Task: estimate the hybrid DFT (HSE06) result for Mn on Ga's site next to a vacancy of Ga in wurtzite GaN (space group P63mc) (charge +2, spin 5/2, about Cs symmetry, nucleus: Ga with 4 N at 1.92 to 2.00 Å, 3.17 Å from the atom with the most spin, mean of 2 alike) (remark: a state with opposed spins is lower; the ground state is unsure; the isotropic part lacks core polarization).
Answer: isotropic ⁶⁹Ga hyperfine coupling a 14.3 MHz and axial ⁶⁹Ga hyperfine coupling b (A∥ = a + 2b) 0.74 MHz

Q: What does r²SCAN on HSE06 geometries give for a defect pair of a Ge atom occupying a Ga lattice site and the O self-interstitial in beta-Ga₂O₃ (charge 0, spin 1/2, on the Ga site with 4 O at a mean 1.84 Å, about C1 symmetry, nucleus: Ga with 5 O at 1.86 to 1.99 Å, 1.99 Å from the atom with the most spin) (remark: this charge is never the stable one; the isotropic part lacks core polarization; in a test radical the isotropic part was over 25% off the all-electron value)?
A: The isotropic ⁶⁹Ga hyperfine coupling a is -54.8 MHz and the axial ⁶⁹Ga hyperfine coupling b (A∥ = a + 2b) is 1.88 MHz.